Simulation summary

Eliashberg theory (on r²SCAN's linear response, with PBEsol's spin-orbit correction) gives cubic Laves phase HfNi2 a λep⟨(ħω)²⟩ in r²SCAN, including any correction for spin–orbit coupling of 90 meV² and a logarithmic average phonon frequency ω_log in r2SCAN, including any spin-orbit correction of 6.8 meV.
DFT (r2SCAN) gives magnesium zirconium nitride (MgZr2N3) (Immm) a spectral width of the transparent region above the lowest plasmon frequency of 0.68 eV, an energy width of the hyperbolic regime of 0.74 eV, a C*ab of 26, a L* colour parameter of 52, an a* (+ red, − green) of 26 and a CIELAB b* of 5.
HSEsol gives lanthanum gallium telluride (LaGaTe2) (P2_1/m) a formation enthalpy of -1.27 eV per atom.
DFT (r2SCAN) gives intermetallic TaRhGa (P-62m) a formation enthalpy of -0.57 eV per atom.